Computed values

NaCuI2 [P4/mmm] was studied in PET-MAD-S 1.6 (machine-learned potential), where its volume equals 27.5 Å³ per atom.
GaInNa2 [F-43m] was studied in PBEsol, where its density of states within about 0.2 eV of the Fermi level equals 0.216 states/eV per atom, its mean Fermi velocity equals 7.621 10⁵ m/s, its shear modulus (Hill average) equals 13.61 GPa, its Young's modulus (Hill average) equals 35.07 GPa, its elastic constant C11 equals 39.28 GPa and its elastic constant C12 equals 21.81 GPa.